Sn2Pb3Nb3Ti6K (space group C2/m, no. 12)
functional: r²SCAN+rVV10
ΔHf: -0.26 eV/atom

Ta-Fe compound Ta4Fe3 (space group P6/mmm, no. 191)
functional: r2SCAN
ΔHf: -0.07 eV/atom